HSE06+SOC predicts that electrons in CaAg2GeSe4 (I222) has a 300 K Seebeck coefficient when doped to 1e+18 carriers per cubic centimeter of -319 μV/K, a 300 K Seebeck coefficient when doped to 1e+19 carriers per cubic centimeter of -155 μV/K and a 300 K Seebeck coefficient when doped to 1e+20 carriers per cubic centimeter of -66 μV/K.
r2SCAN+SOC predicts that electron carriers in triclinic niobium sulfide (Nb3S5) (P1) (remark: The undoped crystal's own electrons and holes change the coefficient by 10 μV/K or more up to 10²⁰ per cm³ at 300 K, up to 10²¹ at 600 K and up to 10²¹ at 900 K, and the second set's often at heavier doping and lower temperature too. Those values, of which some even have their sign reversed, hang on the overlap, and on giving electrons and holes the same relaxation time. r2SCAN can close a real gap. HSE06 gives these bands no gap) has a 300 K Seebeck coefficient when doped to 1e+18 carriers per cubic centimeter of 4 μV/K, a 300 K Seebeck coefficient when doped to 1e+19 carriers per cubic centimeter of -4 μV/K, a 300 K Seebeck coefficient when doped to 1e+20 carriers per cubic centimeter of -63 μV/K and a 300 K Seebeck coefficient when doped to 1e+21 carriers per cubic centimeter of -35 μV/K.
HSE06+SOC predicts that electron carriers in ilmenite-type TlSbO3 (R-3) has a 300 K Seebeck coefficient when doped to 1e+18 carriers per cubic centimeter of -628 μV/K, a 300 K Seebeck coefficient when doped to 1e+19 carriers per cubic centimeter of -429 μV/K, a 300 K Seebeck coefficient when doped to 1e+20 carriers per cubic centimeter of -232 μV/K and a 300 K Seebeck coefficient when doped to 1e+21 carriers per cubic centimeter of -63 μV/K.
r2SCAN+SOC predicts that holes in Ba3WO6 (C2/m) has a 300 K Seebeck coefficient when doped to 1e+18 carriers per cubic centimeter of 584 μV/K, a 300 K Seebeck coefficient when doped to 1e+19 carriers per cubic centimeter of 387 μV/K, a 300 K Seebeck coefficient when doped to 1e+20 carriers per cubic centimeter of 199 μV/K and a 300 K Seebeck coefficient when doped to 1e+21 carriers per cubic centimeter of 78 μV/K.
r2SCAN+SOC predicts that positive charge carriers (holes) in hexagonal Y3CuGeSe7 (P6_3) has a 300 K Seebeck coefficient when doped to 1e+18 carriers per cubic centimeter of 486 μV/K, a 300 K Seebeck coefficient when doped to 1e+19 carriers per cubic centimeter of 290 μV/K, a 300 K Seebeck coefficient when doped to 1e+20 carriers per cubic centimeter of 122 μV/K and a 300 K Seebeck coefficient when doped to 1e+21 carriers per cubic centimeter of 41 μV/K.
HSE06+SOC gives electron carriers in orthorhombic LaTiAsO2 (Cmcm) a 300 K Seebeck coefficient when doped to 1e+18 carriers per cubic centimeter of -95 μV/K, a 300 K Seebeck coefficient when doped to 1e+19 carriers per cubic centimeter of -156 μV/K, a 300 K Seebeck coefficient when doped to 1e+20 carriers per cubic centimeter of -68 μV/K and a 300 K Seebeck coefficient when doped to 1e+21 carriers per cubic centimeter of -15 μV/K.
HSE06+SOC predicts that electron carriers in triclinic indium gallium oxide (InGa7O12) (P-1) has a 300 K Seebeck coefficient when doped to 1e+18 carriers per cubic centimeter of -324 μV/K, a 300 K Seebeck coefficient when doped to 1e+19 carriers per cubic centimeter of -143 μV/K and a 300 K Seebeck coefficient when doped to 1e+20 carriers per cubic centimeter of -39 μV/K.
HSE06+SOC gives positive charge carriers (holes) in monoclinic Ba2Ta6O15(TeO3)2 (C2/m) a 300 K Seebeck coefficient when doped to 1e+18 carriers per cubic centimeter of 690 μV/K, a 300 K Seebeck coefficient when doped to 1e+19 carriers per cubic centimeter of 492 μV/K, a 300 K Seebeck coefficient when doped to 1e+20 carriers per cubic centimeter of 300 μV/K and a 300 K Seebeck coefficient when doped to 1e+21 carriers per cubic centimeter of 142 μV/K.
r2SCAN+SOC gives positive charge carriers (holes) in monoclinic yttrium scandium oxide (Y7ScO12) (C2/c) (remark: The holes are so heavy that they may hop rather than move in bands, which the calculation assumes) a 300 K Seebeck coefficient when doped to 1e+18 carriers per cubic centimeter of 765 μV/K, a 300 K Seebeck coefficient when doped to 1e+19 carriers per cubic centimeter of 567 μV/K, a 300 K Seebeck coefficient when doped to 1e+20 carriers per cubic centimeter of 369 μV/K and a 300 K Seebeck coefficient when doped to 1e+21 carriers per cubic centimeter of 170 μV/K.
r2SCAN+SOC predicts that electron carriers in novgorodovaite (Ca2(C2O4)Cl2·2H2O) has a 300 K Seebeck coefficient when doped to 1e+18 carriers per cubic centimeter of -695 μV/K, a 300 K Seebeck coefficient when doped to 1e+19 carriers per cubic centimeter of -497 μV/K, a 300 K Seebeck coefficient when doped to 1e+20 carriers per cubic centimeter of -299 μV/K and a 300 K Seebeck coefficient when doped to 1e+21 carriers per cubic centimeter of -110 μV/K.
r2SCAN+SOC predicts that electron carriers in triclinic PdTeI2 (P-1) (remark: The undoped crystal's own electrons and holes change the coefficient by 10 μV/K or more up to 10¹⁸ per cm³ at 300 K, up to 10¹⁹ at 600 K and up to 10²⁰ at 900 K, and the second set's often at heavier doping and lower temperature too. Those values hang on the gap, and on giving electrons and holes the same relaxation time. r2SCAN usually makes a gap too narrow. HSE06 gives these bands a gap of 0.49 eV) has a 300 K Seebeck coefficient when doped to 1e+18 carriers per cubic centimeter of -326 μV/K, a 300 K Seebeck coefficient when doped to 1e+19 carriers per cubic centimeter of -254 μV/K, a 300 K Seebeck coefficient when doped to 1e+20 carriers per cubic centimeter of -97 μV/K and a 300 K Seebeck coefficient when doped to 1e+21 carriers per cubic centimeter of -49 μV/K.
HSE06+SOC gives electron carriers in LSO (lutetium monosilicate) a 300 K Seebeck coefficient when doped to 1e+18 carriers per cubic centimeter of -393 μV/K, a 300 K Seebeck coefficient when doped to 1e+19 carriers per cubic centimeter of -203 μV/K and a 300 K Seebeck coefficient when doped to 1e+20 carriers per cubic centimeter of -63 μV/K.
HSE06+SOC predicts that holes in Ca5Ge3O11 (P-1) has a 300 K Seebeck coefficient when doped to 1e+18 carriers per cubic centimeter of 678 μV/K, a 300 K Seebeck coefficient when doped to 1e+19 carriers per cubic centimeter of 479 μV/K, a 300 K Seebeck coefficient when doped to 1e+20 carriers per cubic centimeter of 282 μV/K and a 300 K Seebeck coefficient when doped to 1e+21 carriers per cubic centimeter of 92 μV/K.
r2SCAN+SOC gives holes in Rb2PdI2Br4 (I4/mmm) (remark: The undoped crystal's own electrons and holes change the coefficient by 10 μV/K or more up to 10¹⁸ per cm³ at 300 K, up to 10¹⁹ at 600 K and up to 10²⁰ at 900 K, and the second set's often at heavier doping and lower temperature too. Those values, of which some even have their sign reversed, hang on the gap, and on giving electrons and holes the same relaxation time. r2SCAN usually makes a gap too narrow. HSE06 gives these bands a gap of 0.85 eV) a 300 K Seebeck coefficient when doped to 1e+18 carriers per cubic centimeter of 483 μV/K, a 300 K Seebeck coefficient when doped to 1e+19 carriers per cubic centimeter of 314 μV/K, a 300 K Seebeck coefficient when doped to 1e+20 carriers per cubic centimeter of 153 μV/K and a 300 K Seebeck coefficient when doped to 1e+21 carriers per cubic centimeter of 57 μV/K.
HSE06+SOC predicts that electrons in SrCaGaGeN (P21/m) has a 300 K Seebeck coefficient when doped to 1e+18 carriers per cubic centimeter of -559 μV/K, a 300 K Seebeck coefficient when doped to 1e+19 carriers per cubic centimeter of -362 μV/K, a 300 K Seebeck coefficient when doped to 1e+20 carriers per cubic centimeter of -170 μV/K and a 300 K Seebeck coefficient when doped to 1e+21 carriers per cubic centimeter of -42 μV/K.
r2SCAN+SOC gives positive charge carriers (holes) in tetragonal Ag2GaBSe4 (I-4) a 300 K Seebeck coefficient when doped to 1e+18 carriers per cubic centimeter of 617 μV/K, a 300 K Seebeck coefficient when doped to 1e+19 carriers per cubic centimeter of 421 μV/K, a 300 K Seebeck coefficient when doped to 1e+20 carriers per cubic centimeter of 238 μV/K and a 300 K Seebeck coefficient when doped to 1e+21 carriers per cubic centimeter of 99 μV/K.
r2SCAN+SOC predicts that holes in Sr3Mg2Cu2Sb4 (P-3m1) (remark: The undoped crystal's own electrons and holes change the coefficient by 10 μV/K or more up to 10¹⁸ per cm³ at 600 K and up to 10¹⁹ at 900 K, and the second set's often at heavier doping and lower temperature too. Those values hang on the gap, and on giving electrons and holes the same relaxation time. r2SCAN usually makes a gap too narrow. HSE06 gives these bands a gap of 0.60 eV) has a 300 K Seebeck coefficient when doped to 1e+18 carriers per cubic centimeter of 313 μV/K, a 300 K Seebeck coefficient when doped to 1e+19 carriers per cubic centimeter of 136 μV/K and a 300 K Seebeck coefficient when doped to 1e+20 carriers per cubic centimeter of 47 μV/K.
HSE06+SOC predicts that holes in ZnBe2Se3 (Cc) has a 300 K Seebeck coefficient when doped to 1e+18 carriers per cubic centimeter of 487 μV/K, a 300 K Seebeck coefficient when doped to 1e+19 carriers per cubic centimeter of 295 μV/K, a 300 K Seebeck coefficient when doped to 1e+20 carriers per cubic centimeter of 129 μV/K and a 300 K Seebeck coefficient when doped to 1e+21 carriers per cubic centimeter of 44 μV/K.
HSE06+SOC gives electron carriers in rhombohedral Sr6BiAl(BO3)6 (R-3) (remark: The electrons are so heavy that they may hop rather than move in bands, which the calculation assumes) a 300 K Seebeck coefficient when doped to 1e+18 carriers per cubic centimeter of -718 μV/K, a 300 K Seebeck coefficient when doped to 1e+19 carriers per cubic centimeter of -519 μV/K, a 300 K Seebeck coefficient when doped to 1e+20 carriers per cubic centimeter of -320 μV/K and a 300 K Seebeck coefficient when doped to 1e+21 carriers per cubic centimeter of -111 μV/K.
r2SCAN+SOC gives electron carriers in orthorhombic scandium indium oxide (ScInO3) (Pnma) a 300 K Seebeck coefficient when doped to 1e+18 carriers per cubic centimeter of -388 μV/K, a 300 K Seebeck coefficient when doped to 1e+19 carriers per cubic centimeter of -199 μV/K and a 300 K Seebeck coefficient when doped to 1e+20 carriers per cubic centimeter of -62 μV/K.
r2SCAN+SOC gives electron carriers in triclinic InPSeS3 (P1) a 300 K Seebeck coefficient when doped to 1e+18 carriers per cubic centimeter of -528 μV/K, a 300 K Seebeck coefficient when doped to 1e+19 carriers per cubic centimeter of -332 μV/K, a 300 K Seebeck coefficient when doped to 1e+20 carriers per cubic centimeter of -158 μV/K and a 300 K Seebeck coefficient when doped to 1e+21 carriers per cubic centimeter of -65 μV/K.
HSE06+SOC gives positive charge carriers (holes) in triclinic SrCaAl2Si2N6 (P1) a 300 K Seebeck coefficient when doped to 1e+18 carriers per cubic centimeter of 568 μV/K, a 300 K Seebeck coefficient when doped to 1e+19 carriers per cubic centimeter of 370 μV/K, a 300 K Seebeck coefficient when doped to 1e+20 carriers per cubic centimeter of 180 μV/K and a 300 K Seebeck coefficient when doped to 1e+21 carriers per cubic centimeter of 49 μV/K.
r2SCAN+SOC gives positive charge carriers (holes) in monoclinic MgGe2O5 (C2/c) a 300 K Seebeck coefficient when doped to 1e+18 carriers per cubic centimeter of 699 μV/K, a 300 K Seebeck coefficient when doped to 1e+19 carriers per cubic centimeter of 501 μV/K, a 300 K Seebeck coefficient when doped to 1e+20 carriers per cubic centimeter of 306 μV/K and a 300 K Seebeck coefficient when doped to 1e+21 carriers per cubic centimeter of 134 μV/K.
r2SCAN+SOC predicts that positive charge carriers (holes) in orthorhombic strontium zirconium trioxide (SrZrO3) (Cmcm) has a 300 K Seebeck coefficient when doped to 1e+18 carriers per cubic centimeter of 693 μV/K, a 300 K Seebeck coefficient when doped to 1e+19 carriers per cubic centimeter of 495 μV/K, a 300 K Seebeck coefficient when doped to 1e+20 carriers per cubic centimeter of 301 μV/K and a 300 K Seebeck coefficient when doped to 1e+21 carriers per cubic centimeter of 142 μV/K.